Calculated properties

Q: What does r2SCAN give for Ni2MnCo2Fe5 [P4/mmm] (pressure: 6 GPa)?
A: The density of states within about 0.2 eV of the Fermi level is 0.879 states/eV per atom, the spin polarisation near the Fermi level is -51.70 % and the largest spin moment on one atom is 3.004 μB.

Task: estimate the PBEsol result for NbScO4 [P-4m2].
Answer: volume 10.4 Å³/atom

Q: What does optB88-vdW give for ordered Ga0.5AlIn0.5O3 [R3] (shear strain of +2.25% between the [1-100] and [0001] directions)?
A: The theoretical smallest direct gap is 3.431 eV.

Q: What does MS2 give for beta′-ZnAg [Pm-3m] (under biaxial strain of -2% in the (001) plane)?
A: The density of states within about 0.2 eV of the Fermi level is 0.241 states/eV per atom and the mean Fermi velocity is 14.15 10⁵ m/s.